Q: What does r2SCAN+rVV10 give for orthorhombic K₂CaCdP₂ in Ibam, orthorhombic?
A: The effective electron mass in the c direction is 0.22 mₑ, the m_e*[100] is 0.30 mₑ and the b-axis electron effective mass is 0.30 mₑ.